Calculated properties

Task: estimate the PBEsol result for neutral lanthanum on the iridium site in tetragonal lanthanum cobalt iridium germanide LaCoIrGe₂ [No. 119] (25-atom supercell, referenced to the pure elements).
Answer: defect formation energy 3.07 eV